InGaN2 (Pna21) was studied in r²SCAN, where its energy of formation equals -0.36 eV per atom.

Within r2SCAN+rVV10, NaBaHI (P4/nmm, tetragonal) is found to have an energy of formation of -1.01 eV per atom.

K3NaPb4O6 (R3, rhombohedral) was studied in r²SCAN, where its energy of formation equals -1.40 eV per atom.

Sc2WO6 (P21212) was studied in r²SCAN, where its energy of formation equals -3.20 eV per atom.